Computed values

Formula	Space group	Case	Method	Result
germanium ditelluride	Fdd2, #43	+3% biaxial strain in the (001) plane, other dimensions held	DD-r2SCANH	calculated smallest direct gap 1.669 eV
CoSnF6	R-3, #148	-	HSEsol	calculated band gap 3.97 eV
Zn3AsCl2I	Pm	on the lattice of Zn3PCl2I	DD-RSH-CAM	calculated smallest direct gap 2.938 eV
VPtGa	F-43m, #216	-	SCAN	formation energy -0.75 eV per atom